Calculations on amorphous indium gallium oxide (3:1 In:Ga) with one O replaced by Cl (charge +1, as a chloride ion, with Cl bonded to In at 2.52 Å, In at 2.55 Å, In at 2.78 Å) with r2SCAN (remark: a learned potential made the glass) yield a harmonic wavenumber of the highest localised defect vibration (host immobilised) of 266 cm⁻¹ and a net atomic charge of that Cl from Bader analysis of -0.66 e.
With r2SCAN, we obtain for Cl on O's site in amorphous In-Ga-Zn oxide (In:Ga:Zn = 2:1:1) (charge +1, as a chloride ion, with Cl bonded to Ga at 2.25 Å, Zn at 2.38 Å) (remark: a learned potential made the glass) a harmonic wavenumber of the highest localised defect vibration (host immobilised) of 327 cm⁻¹ and a net atomic charge of that Cl from Bader analysis of -0.65 e.
With r2SCAN, we obtain for amorphous indium zinc oxide (1:1 In:Zn) with one O replaced by F (charge +1, as a fluoride ion, with F bonded to Zn at 1.97 Å, Zn at 2.00 Å, In at 2.28 Å) (remark: a learned potential made the glass) a harmonic wavenumber of the highest localised defect vibration (host immobilised) of 399 cm⁻¹ and a net atomic charge of that F from Bader analysis of -0.78 e.
With r2SCAN, we obtain for interstitial O in amorphous In-Ga-Zn oxide (In:Ga:Zn = 2:1:3) (charge -2, as an oxide ion, with O bonded to Zn at 1.89 Å, Zn at 1.92 Å, Zn at 2.08 Å, Zn at 2.11 Å) (remark: a learned potential made the glass) a harmonic wavenumber of the highest localised defect vibration (host immobilised) of 577 cm⁻¹ and a net atomic charge of that O from Bader analysis of -1.30 e.
Calculations on amorphous indium gallium zinc oxide (In:Ga:Zn = 3:2:1 in atomic ratio) with interstitial oxygen (charge -2, as an oxide ion, with O bonded to Ga at 1.87 Å, Ga at 1.99 Å, In at 2.19 Å) with r2SCAN (remark: a learned potential made the glass) yield a harmonic wavenumber of the highest localised defect vibration (host immobilised) of 587 cm⁻¹ and a net atomic charge of that O from Bader analysis of -1.32 e.
With r2SCAN, we obtain for amorphous gallium zinc oxide (5:1 Ga:Zn) with one O replaced by F (charge +1, as a fluoride ion, with F bonded to Ga at 1.88 Å, Ga at 1.97 Å, Ga at 2.29 Å) (remark: a learned potential made the glass; it settled at another place or with other bonds) a harmonic wavenumber of the highest localised defect vibration (host immobilised) of 526 cm⁻¹ and a net atomic charge of that F from Bader analysis of -0.81 e.
With r2SCAN, we obtain for amorphous indium gallium zinc oxide (In:Ga:Zn = 1:4:1 in atomic ratio) with interstitial fluorine (charge -1, as a fluoride ion, with F bonded to Ga at 1.83 Å, Zn at 2.46 Å) (remark: a learned potential made the glass) a harmonic wavenumber of the highest localised defect vibration (host immobilised) of 498 cm⁻¹ and a net atomic charge of that F from Bader analysis of -0.80 e.
Calculations on substitutional F at the O site in a-InGaZnO with In:Ga:Zn = 3:1:2 (charge +1, as a fluoride ion, with F bonded to In at 2.08 Å, In at 2.20 Å) with r2SCAN (remark: a learned potential made the glass) yield a harmonic wavenumber of the highest localised defect vibration (host immobilised) of 447 cm⁻¹ and a net atomic charge of that F from Bader analysis of -0.80 e.
With r2SCAN, we obtain for oxygen interstitial in low-density a-InGaZnO4 with a density of 5.53 g cm⁻³ (charge -2, as an oxide ion, with O bonded to Ga at 1.84 Å, In at 2.16 Å, In at 2.27 Å, Zn at 2.32 Å) (remark: a learned potential made the glass) a harmonic wavenumber of the highest localised defect vibration (host immobilised) of 597 cm⁻¹ and a net atomic charge of that O from Bader analysis of -1.31 e.
With r2SCAN, we obtain for amorphous indium gallium zinc oxide (In:Ga:Zn = 3:1:1 in atomic ratio) with interstitial fluorine (charge -1, as a fluoride ion, with F bonded to In at 2.11 Å, In at 2.24 Å) (remark: a learned potential made the glass) a harmonic wavenumber of the highest localised defect vibration (host immobilised) of 406 cm⁻¹ and a net atomic charge of that F from Bader analysis of -0.79 e.
Calculations on chlorine interstitial (Cl_i) in amorphous Ga-Zn oxide with Ga:Zn = 1:2 (charge -1, as a chloride ion, with Cl bonded to Zn at 2.35 Å, Zn at 2.42 Å, Zn at 2.55 Å) with r2SCAN (remark: a learned potential made the glass) yield a harmonic wavenumber of the highest localised defect vibration (host immobilised) of 286 cm⁻¹ and a net atomic charge of that Cl from Bader analysis of -0.68 e.